Calculations on substitutional O at the Zr site 4.3 Å below the Si-terminated ZrSi2(021) surface (axes c < a < b, O relaxes off the site) with rev-vdW-DF2 yield a height of O above the clean surface's top atoms of -2.92 Å, a displacement of O from the lattice site of 1.91 Å, a distance from O to the nearest Si of 1.74 Å, a distance from O to the nearest Zr of 2.16 Å, a Bader charge of O of -1.59 e and a largest displacement of a host atom of 0.37 Å.
With rev-vdW-DF2, we obtain for the transition state for diffusion of O into the Co/Si-terminated CoSi(100) surface (1.3 O atoms/nm², between its most stable site up to 2.15 Å deep and that 2.15 to 4.3 Å deep) a height of O above the clean surface's top atoms of -2.28 Å, a distance from O to the nearest Si of 1.69 Å, a distance from O to the nearest Co of 1.83 Å and a Bader charge of O of -1.47 e.